Simulation summary

formula; symmetry; system; theory; remark; result
HfOSe; P4/nmm; on the lattice of HfOS; ωB97X; -; calculated smallest direct gap 5.756 eV
LaAgZn2; F-43m; -; PBEsol; without LO-TO splitting; highest zone-center phonon frequency 158 cm-1